DFT results

We ran TM on Ti3HfO (Pm-3m, cubic) and found that its volume is 15.0 Å³/atom.
When Ru5Co3 (Im-3m, cubic) is calculated with DFT (PBEsol) (remark: doubtful), the volume is 12.5 Å³/atom.
When Lu2PN2 (I4/mmm, tetragonal) is calculated with DFT (r2SCAN), the volume is 15.8 Å³/atom.
When TiV3In2Si2 (P3m1, trigonal) is calculated with DFT (r2SCAN), the volume is 17.3 Å³/atom.
We ran PET-OMat-S (machine-learned potential) on ordered MgSn0.5Si0.5N2 (Ama2, orthorhombic) and found that its volume is 12.6 Å³/atom.
When ordered Si0.5Ge0.5 (P-4m2, tetragonal) ((100) in-plane biaxial strain of +1.5%) is calculated with hybrid DFT (HSE06), the volume is 21.8 Å³/atom.
We ran DFT (r2SCAN) on MgGe2 (P6/mmm, hexagonal) and found that its volume is 18.9 Å³/atom.
We ran DFT (PBEsol) on RhPdNi2Ge2 (P4mm) and found that its volume is 13.1 Å³/atom.
We ran PBEsol+U on DyLi2Pb (Fm-3m, cubic) and found that its volume is 21.5 Å³/atom.
We ran DFT (PBEsol) on HfTiNbSn (P4mm) (-1.6% biaxial strain in the (001) plane) and found that its volume is 18.6 Å³/atom.
We ran r2SCAN+D3(BJ) on TiNb3S4Se4 (P3m1, trigonal) (P = 6 GPa) and found that its volume is 18.9 Å³/atom.
We ran MS0 on Na2TaVS4 (P-6, hexagonal) and found that its volume is 17.0 Å³/atom.
We ran DFT (PBEsol) on Mo3InO9 (P6mm, hexagonal) (under uniaxial strain of +3.6% in the [0001] direction) and found that its volume is 14.4 Å³/atom.
We ran DFT (r2SCAN) on Ni3Co (P6_3/mmc, hexagonal) and found that its volume is 10.6 Å³/atom.
When Sc3PtNi2 (P4/mmm, tetragonal) is calculated with DFT (r2SCAN), the volume is 16.3 Å³/atom.
We ran DFT (r2SCAN) on ordered Hf0.5Ti0.5MoSi2 (Pmm2, orthorhombic) (P = 1.5 GPa) and found that its volume is 15.2 Å³/atom.